According to RPBE on rescaled r2SCAN geometries, one oxygen atom introduced into the amorphous WN structure (mean over cells, most stable site half filled in equilibrium with ideal triplet O2 gas) (remark: not checked against measurements; the glass itself settled at a site, which makes this unsure; a learned potential made the glass) has a log10 of the gas pressure in bar (25 °C) of -57.0, a log10 of the gas pressure in bar (100 °C) of -43.5 and a log10 of the gas pressure in bar (400 °C) of -19.8. According to PBEsol on rescaled r2SCAN geometries, one fluorine atom introduced into the amorphous Ti₃₇Al₂₇C₃₆ structure (mean over cells, most stable site half filled in equilibrium with ideal F2 gas) (remark: not checked against measurements; a cell of the glass isn't fully settled; the glass itself settled at a site, which makes this unsure; a site's energy may be too low, if the glass itself settled; a most stable site has a host atom moved to another place, and a lower one may have been missed; a learned potential made the glass) has a log10 of the gas pressure in bar (25 °C) of -114.9, a log10 of the gas pressure in bar (100 °C) of -90.0 and a log10 of the gas pressure in bar (400 °C) of -46.2. According to RPBE on rescaled r2SCAN geometries, one oxygen atom introduced into the amorphous W₂C structure (mean over cells, most stable site half filled in equilibrium with ideal triplet O2 gas) (remark: not checked against measurements; a learned potential made the glass) has a log10 of the gas pressure in bar (25 °C) of -41.2, a log10 of the gas pressure in bar (100 °C) of -30.9 and a log10 of the gas pressure in bar (400 °C) of -12.9. According to r²SCAN, one oxygen atom introduced into the amorphous Ta₅₀C₂₅N₂₅ structure (mean over cells, most stable site half filled in equilibrium with ideal triplet O2 gas) (remark: not checked against measurements; a most stable site has a host atom moved to another place, and a lower one may have been missed; a learned potential made the glass) has a log10 of the gas pressure in bar (25 °C) of -121.6, a log10 of the gas pressure in bar (100 °C) of -95.3 and a log10 of the gas pressure in bar (400 °C) of -48.6. According to PBEsol on rescaled r2SCAN geometries, one hydrogen atom introduced into the amorphous Ru₅₀Ta₅₀ structure (mean over cells, most stable site half filled in equilibrium with ideal H2 gas) (remark: the same calculation in r2SCAN missed its lab check on diffusion barriers; a learned potential made the glass) has a log10 of the gas pressure in bar (25 °C) of -7.2, a log10 of the gas pressure in bar (100 °C) of -4.4 and a log10 of the gas pressure in bar (400 °C) of 0.8. At the r²SCAN level, an extra N atom in amorphous W2N (mean over cells, most stable site half filled in equilibrium with ideal N2 gas) (remark: not checked against measurements; the glass itself settled at a site, which makes this unsure; a learned potential made the glass) shows a log10 of the gas pressure in bar (25 °C) of -38.4, a log10 of the gas pressure in bar (100 °C) of -28.8 and a log10 of the gas pressure in bar (400 °C) of -12.0. At the r²SCAN level, one nitrogen atom introduced into the amorphous Ti₃₇Al₂₇C₃₆ structure (mean over cells, most stable site half filled in equilibrium with ideal N2 gas) (remark: not checked against measurements; the glass itself settled at a site, which makes this unsure; a learned potential made the glass) shows a log10 of the gas pressure in bar (25 °C) of -69.6, a log10 of the gas pressure in bar (100 °C) of -53.8 and a log10 of the gas pressure in bar (400 °C) of -25.9. At the RPBE on rescaled r2SCAN geometries level, one chlorine atom introduced into the amorphous Ti₃₇Al₂₇C₃₆ structure (mean over cells, most stable site half filled in equilibrium with ideal Cl2 gas) (remark: not checked against measurements; a site's energy may be too low, if the glass itself settled; a most stable site has a host atom moved to another place, and a lower one may have been missed; a learned potential made the glass) shows a log10 of the gas pressure in bar (25 °C) of 3.7, a log10 of the gas pressure in bar (100 °C) of 4.8 and a log10 of the gas pressure in bar (400 °C) of 6.5. At the PBEsol on rescaled r2SCAN geometries level, one fluorine atom introduced into the amorphous Ru₅₀Ta₅₀ structure (mean over cells, most stable site half filled in equilibrium with ideal F2 gas) (remark: not checked against measurements; a learned potential made the glass) shows a log10 of the gas pressure in bar (25 °C) of -53.6, a log10 of the gas pressure in bar (100 °C) of -41.0 and a log10 of the gas pressure in bar (400 °C) of -19.0. According to RPBE on rescaled r2SCAN geometries, an extra H atom in amorphous WSi2 (mean over cells, most stable site half filled in equilibrium with ideal H2 gas) (remark: not checked against measurements; a cell of the glass isn't fully settled; a learned potential made the glass) has a log10 of the gas pressure in bar (25 °C) of 12.2, a log10 of the gas pressure in bar (100 °C) of 11.1 and a log10 of the gas pressure in bar (400 °C) of 9.1.